First-principles data

* β-ZrF4(-111) slab, ligand transfer F* + SiCl3(CH3) → Cl* + SiFCl2(CH3), which hands Cl to a top Zr atom (originally bonded to 6 F), 1.80 nm^2 surface supercell: r2SCAN+rVV10 d(Cl–Zr) of the new bond in the product 2.33 Å